According to r2SCAN meta-GGA, monoclinic In2GaAl3Sb6 (Cm) has an E_form of -0.24 eV/atom. According to GGA-PBEsol, monoclinic ordered Sn0.5Si2.5N4 (Pm) has an E_form of -0.93 eV/atom. According to TPSS, monoclinic TiSn3S4TeSe3 (Cm) (remark: doubtful: it includes the strain energy of another functional's geometry) has an E_form of -0.55 eV/atom. According to rev-vdW-DF2, a sheet of SnGeSe2 (Pmc21) (1 layer) has an E_form of -0.21 eV/atom. At the rev-vdW-DF2 level, NiP2SnSe6 (C2) shows an E_form of -0.14 eV/atom. At the r2SCAN meta-GGA level, ilmenite-type LiNbO3 (R-3) shows an E_form of -2.77 eV/atom. In the lab, LiNbO3 (hexagonal, R3c) shows a formation enthalpy of -1365.2 kJ/mol (298 K). At the PET-OMAD-S (machine-learned potential) level, SiGe2P4 (P21/m) shows an E_form of 0.18 eV/atom. According to r2SCAN meta-GGA, CaWO4 (I41/a) (remark: doubtful: it includes the strain energy of another functional's geometry) has an E_form of -2.84 eV/atom. Experiment gives it a formation enthalpy of -1645.2 kJ/mol (scheelite, 298.15 K). According to GGA-PBEsol, monoclinic ordered Sn0.375Si0.625 (Pm) (remark: doubtful: it includes the strain energy of another functional's geometry) has an E_form of 0.14 eV/atom. According to MACE-MPA-0 (machine-learned potential), rhombohedral ScInAlGaO6 (R3) has an E_form of -2.58 eV/atom. According to SevenNet-0 (machine-learned potential), monoclinic lead selenite (P21/m) (remark: doubtful: it includes the strain energy of another functional's geometry) has an E_form of -1.08 eV/atom. In the lab, it shows a formation enthalpy of -537.6 kJ/mol (monoclinic, 298 K). According to PET-MAD-S 1.6 (machine-learned potential), orthorhombic TaNbAsP (Imm2) has an E_form of -0.89 eV/atom. According to GGA-PBEsol, tetragonal ordered Ge0.5Si0.5O2 (I41md) has an E_form of -2.26 eV/atom. At the GGA-PBE level, orthorhombic Cs2Y2Cd2TeSe5 (Amm2) shows an E_form of -1.32 eV/atom. At the GGA-PBEsol level, monoclinic Cs3KAg2Bi2 (Pm) shows an E_form of -0.38 eV/atom. According to GGA-PBEsol, monoclinic TaWGe2Si2 (Cm) has an E_form of -0.30 eV/atom. According to r2SCAN meta-GGA, orthorhombic HfPtGe2 (Pmn21) has an E_form of -0.52 eV/atom. According to GGA-PBE, monoclinic CoCu2 (C2/m) (remark: doubtful: it includes the strain energy of another functional's geometry) has an E_form of 0.14 eV/atom. According to PBE+D3(BJ), a sheet of WMo2Se6 (Cm) (1 layer) has an E_form of -0.53 eV/atom. At the AM05 level, YSc5N6 (C2/m) (remark: doubtful: it includes the strain energy of another functional's geometry) shows an E_form of -1.89 eV/atom. According to PET-OMat-S (machine-learned potential), hexagonal Ca2Y2CAs2 (P-6m2) has an E_form of -0.65 eV/atom. At the PBE+D3 level, monoclinic Cd3Te2Se (Cm) (remark: doubtful: it includes the strain energy of another functional's geometry) shows an E_form of -0.46 eV/atom. At the GGA-PBEsol level, Y2ScInN4 (C2/m) shows an E_form of -1.36 eV/atom. At the GGA-PBE level, Ta2NbSi6 (C222) shows an E_form of -0.50 eV/atom.